## Y2RuI2 (P-3m1)
r2SCAN+rVV10 results
ρ: 5.79 g cm⁻³
E_compound − E_competing phases: 192 meV atom⁻¹
E_coh: 4.55 eV/atom
electronic density of states at the Fermi level N(EF): 0.21 per eV per atom

## ZnSiSbAs (Cc, No. 9)
HSE06 results
V/N: 24.5 Å^3/atom

## K3BaP3 (Cmcm), temperature: 300
Boltzmann equation in PET-OMAD, on a structure that the potential relaxed and DFT didn't results
MLIP-BTE fraction of phonon thermal conductivity arising from intermode tunneling at 300 K: 22 %
4ph share of the total scattering rate of heat-carrying phonons at 300 K (phonon BTE with an ML potential): 15 %
phonon mean free path at 50% cumulative lattice thermal conductivity at 300 K (BTE, machine-learning potential): 8.2 nm

## ThMg2C2 (P-3m1, No. 164)
HSE06+D3 results
remark: without LO-TO splitting
top zone-centre optical mode: 553 cm⁻¹

## Cs2Cu3Se3 (Cm)
r2SCAN+rVV10, from the optical spectrum results
Drude plasma frequency: 1.69 eV

## NdPtSb (P6_3mc, No. 186)
r2SCAN+rVV10 results
spin polarization P of the electric current (P < 0 for minority spin): 0.0 %
vF (rms): 3.91 10⁵ m/s
lowest intraband plasma frequency over all polarization directions: 1.47 eV
ρλ figure of merit: 55.3 10⁻¹⁶ Ω m²
product of bulk resistivity and mean free path along the most favourable axis: 47.0 10⁻¹⁶ Ω m²
resistivity scaling figure of merit ρ0 × λ (worst axis): 84.9 10⁻¹⁶ Ω m²

## ferroelectric LiNbO3
HSE06 results
static dielectric constant: 35.2
expt.: static permittivity = 28 (single crystal, 298 K, component along modulating field)

## KPb2BiTe (R3m, No. 160)
r2SCAN+rVV10 results
ρ: 7.13 g cm⁻³
E_compound − E_competing phases: 34 meV atom⁻¹
E_coh: 2.86 eV/atom

## AlPO4 (Cmcm, No. 63)
time-dependent r2SCAN results
energy of the dominant peak in the electron energy-loss spectrum from time-dependent DFT: 26.6 eV

## KBi (Pmma, No. 51)
r2SCAN+rVV10 results
V/N: 34.5 Å^3/atom

## CaMg6ZrB4 (P3m1, No. 156), wavelength: 800, thickness: 10
PBEsol results
lowest principal plasma energy: 1.47 eV
optical reflectivity at a wavelength of 800 nm: 83 %
plasmonic quality factor −ε1/ε2 at 800 nm: 1.51
lightness L*: 91
red–green coordinate a*: -3
b*: 5

## CsLuS2 (P6_3/mmc, No. 194)
r²SCAN results
effective mass of electrons: 0.48 m_e

## ZrBeP (P63/mmc)
r²SCAN results
ΔHf: -0.89 eV/atom

## SrThNb2O8 (C2, No. 5)
r²SCAN results
V/N: 13.7 Å^3/atom

## Dy7Ir2Te2 (Imm2, No. 44)
r²SCAN results
ΔHf: -1.05 eV/atom

## InBF4 (Pnma)
r²SCAN results
ΔHf: -2.73 eV/atom

## ZrNbC (Pnma, No. 62)
PBEsol results
magnetization M: 0.00 μB/atom

## MgPd6SnB (P4/nmm)
a learned potential, at 300 K with vibrations, on a structure that the potential relaxed and DFT didn't results
vibrationally corrected equilibrium volume at 300 K (machine learning interatomic potential): 14.70 Å^3/atom

## RaSrThSnO6 (R3, No. 146)
r2SCAN+rVV10 results
V/N: 15.9 Å^3/atom

## melilite-type Sr2ZnSi2O7
r²SCAN results
effective mass of electrons: 0.46 m_e

## Hf2SnGeTe2 (P-4m2, No. 115)
r2SCAN+rVV10 results
ρ: 9.91 g cm⁻³
E_coh: 5.02 eV/atom
electronic density of states at the Fermi level N(EF): 0.128 per eV per atom

## KZnBe3F9 (P-6c2, No. 188)
r²SCAN results
ΔHf: -3.28 eV/atom

## CeCl2F6 (C2, No. 5)
HSE06 results
calculated minimum direct band gap: 2.32 eV

## BaCdTl3 (I4mm), element: Ba
a learned potential, harmonic, on a structure that the potential relaxed and DFT didn't results
frequency of the softest zone-centre optic mode with a machine-learning interatomic potential (negative when imaginary): 23 cm⁻¹
MLIP highest zone-center phonon frequency without the non-analytical correction: 141 cm⁻¹
lowest vibrational wavenumber among modes that double the unit cell (machine-learned force field, negative when imaginary): 20 cm⁻¹
MLIP minimum phonon frequency ω_min (negative if imaginary, otherwise 0): 0 cm⁻¹
phonon ω_max (MLIP): 149 cm⁻¹
average vibrational frequency calculated with a machine-learned force field: 70 cm⁻¹

## KB3N3F (P-6, No. 174)
r²SCAN results
ΔHf: -1.70 eV/atom

## ErCd2Ga2 (I4/mmm)
PBEsol, at 300 K with vibrations results
atomic volume at 300 K with phonon contributions (PBEsol): 20.48 Å^3/atom

## Ho3In5 (Cmcm, No. 63)
r²SCAN results
remark: 4f moments left out
magnetization M: 0.00 μB/atom

## Nb2TcOs (Fm-3m, No. 225)
r²SCAN results
ΔHf: -0.34 eV/atom

## TiGe2O6 (P-31m)
HSE06 results
calculated minimum direct band gap: 4.17 eV

## Bi2MnTe4 (R-3m)
r2SCAN+rVV10 results
ΔHf: -0.34 eV/atom

## Hg(NH2)Cl (Pmma)
HSE06 results
calculated minimum direct band gap: 3.98 eV

## alpha-LaS2 (P21/c)
r2SCAN+rVV10 with independent particles and HSE06's gap results
ε∞ (IPA): 7.52
polarization-dependent absorption edge shift: 0.06 eV
theoretical maximum solar cell efficiency for a film 500 nm thick: 4.0 %
abs. coeff. (589 nm): 0.02 per μm